Simulation summary

Calculations on an O atom (neighbours Zn at 1.82 Å (which has 4 O), Zn at 1.88 Å (4 O), Zn at 1.92 Å (4 O); 3.14 Å from the defect) at an O vacancy holding one H (charge +1; as H on metal; the missing O was bonded to 4 Zn; nearest metals Zn at 1.8 Å, Zn at 1.9 Å, Zn at 2.6 Å, Zn at 2.7 Å and Zn at 3.1 Å) in amorphous oxide of Ga and Zn in the atomic ratio 1:5 with HSE06 on r2SCAN geometries (remark: such values missed their lab check; a learned potential made the glass) yield a ¹⁷O quadrupolar coupling constant C_Q of 4.62 MHz and a quadrupolar asymmetry of 0.33.
Calculations on an O atom (bonded to 1 In and 2 Ga; 3.27 Å from the defect) at an O vacancy holding one H (charge -1; as H on metal; the missing O was bonded to 4 In; nearest metals In at 1.9 Å, In at 2.1 Å, In at 2.4 Å, In at 2.9 Å and Ga at 3.5 Å) in amorphous indium gallium zinc oxide with an atomic ratio of In:Ga:Zn = 3:2:1 with LAK on r2SCAN geometries (remark: such values missed their lab check; a learned potential made the glass; it may ionize in a larger cell; metals trap two of the electrons, and in HSE06 such forms are almost never as stable as charge +1) yield a ¹⁷O quadrupolar coupling constant C_Q of 3.52 MHz.